According to SevenNet-0 (machine-learned potential), Li4 O1 S5 Si2 (Cm, no. 8) has an energy of formation of -1.19 eV/atom.
According to LDA, the Y-Ru-Al-Sn compound YRu<sub>3</sub>AlSn (P-6m2, no. 187) has a volume of 17.6 Å³/atom.
According to HSE06, ZrTa<sub>3</sub>C<sub>4</sub> (zirconium tantalum carbide) (Pm-3m, no. 221) has a volume of 11.4 Å³/atom.
When Sr2Fe2O5 (Pnma) is measured, the ordered moment is 4.5 μB (for Fe, 77 K). At the HSE06 level, brownmillerite Sr<sub>2</sub>Fe<sub>2</sub>O<sub>5</sub> (Pbcm, no. 57) shows a largest spin moment on one atom of 4.139 μB.
According to r2SCAN, TiMo3N4 (P2/m) (+1.5% biaxial strain in the (001) plane) has a volume of 10.1 Å³/atom.
At the MACE-MPA-0 (machine-learned potential) level, LaCo (P63/mmc) (-1% biaxial strain in the (0001) plane) shows a volume of 22.2 Å³/atom.
According to HSEsol+SOC, the Au-Ag-Sn compound Au<sub>4</sub>Ag<sub>2</sub>Sn<sub>3</sub> (C2/m, no. 12) has a calculated band gap of 0.00 eV.
According to PBEsol, the Lu-Ti-Zn compound Lu<sub>5</sub>TiZn<sub>6</sub> (Immm, no. 71) (keeping the Y<sub>5</sub>TiZn<sub>6</sub> lattice) has a bulk modulus of 60 GPa.
According to PBEsol, ordered Ga<sub>2</sub>Te<sub>0.5</sub>Se<sub>2.5</sub> (C2, no. 5) (remark: without LO-TO splitting) has a top optical phonon of 224 cm-1.
According to optB86b-vdW+SOC, TiWAl10 (P312) has a density of states within about 0.4 eV of the Fermi level of 0.495 states/eV per atom, a largest spin moment on one atom of 0.323 μB and a largest orbital moment on one atom, in size of 0.009 μB.
According to AM05, Cd<sub>4</sub>SnS<sub>5</sub> (cadmium tin sulfide) (I4/mmm, no. 139) has a density of states within about 0.2 eV of the Fermi level of 0.107 states/eV per atom.
According to PET-OMat-S (machine-learned potential), Ta<sub>4</sub>V<sub>6</sub>SnSi (tantalum vanadium tin silicide) (P-3m1, no. 164) has a shear modulus (Hill average) of 70.33 GPa, a Young's modulus (Hill average) of 186.8 GPa, an elastic constant C11 of 259.3 GPa, an elastic constant C12 of 127.9 GPa, an elastic constant C13 of 142.7 GPa and an elastic constant C33 of 292.8 GPa.
According to v2-sregTM, VMnIrRh (Pmmm) (+1.5% biaxial strain in the (001) plane) (remark: doubtful) has a density of states within about 0.2 eV of the Fermi level of 0.839 states/eV per atom, a mean Fermi velocity of 4.019 10⁵ m/s, a spin polarisation near the Fermi level of -36.76 % and a largest spin moment on one atom of 2.471 μB.
At the HSE06 level, Cs2NaLi2Br5 (P1) (+3% uniaxial strain along [100]) shows a calculated band gap of 5.40 eV.
According to r2SCAN, barium metasilicate (P2<sub>1</sub>2<sub>1</sub>2<sub>1</sub>, no. 19) has a volume of 16.1 Å³/atom.
According to SevenNet-l3i5 (machine-learned potential), Al1 In1 P1 Sb1 (P3m1, no. 156) has a bulk modulus of 49 GPa.
At the PBEsol level, the Ru-Co-Ni-Al compound Ru<sub>2</sub>CoNi<sub>2</sub>Al<sub>3</sub> (R3m, no. 160) (+2% [1-100] uniaxial strain) shows a lattice constant a of 4.146 Å, a lattice constant c of 20.09 Å, a density of 7.772 g/cm³, a mean distance to the nearest neighbour of 2.487 Å, a shortest distance from Ru to its first shell of neighbours of 2.457 Å and a longest distance from Ru to its first shell of neighbours of 2.945 Å.
At the PBEsol level, NaScPb<sub>2</sub>O<sub>6</sub> (sodium scandium lead oxide) (R3, no. 146) shows a mean electron mass of 0.41 m_e.
According to LDA, carbon dioxide (Fm-3m, no. 225) has a density of states within about 0.4 eV of the Fermi level of 0.555 states/eV per atom and an energy relative to the Pbcn structure of 3356 meV/atom.
At the r2SCAN level, MgLaFe<sub>2</sub>Sb<sub>2</sub> (magnesium lanthanum iron antimonide) (P-3m1, no. 164) shows a density of states within about 0.2 eV of the Fermi level of 0.518 states/eV per atom, a spin polarisation near the Fermi level of -89.15 % and a largest spin moment on one atom of 2.679 μB.
At the r2SCAN+D3(BJ) level, P1 S1 Sb1 (P4/nmm, no. 129) (keeping the SbPSe lattice) shows a mean distance to the nearest neighbour of 2.685 Å and a mean distance from the S site to its 4 nearest neighbours of 2.750 Å.
At the r2SCAN level, the Gd-Ni-In compound Gd<sub>2</sub>Ni<sub>2</sub>In (P4/mbm, no. 127) shows a transverse speed of sound in a polycrystal of 1.976 km/s and an elastic Debye temperature of 241.8 K.
According to MACE-MPA-0 (machine-learned potential), hexagonal La2O2S (P-3m1) (+1.5% biaxial strain in the (0001) plane) has an energy relative to the unstrained cell of 4.200 meV/atom and a mean in-plane stress, positive in tension of 2.188 GPa.
According to SCAN, SrMg<sub>2</sub>Ir<sub>4</sub>Si<sub>4</sub> (strontium magnesium iridium silicide) (I-42m, no. 121) (-2% [100] uniaxial strain) has a density of states within about 0.4 eV of the Fermi level of 0.385 states/eV per atom.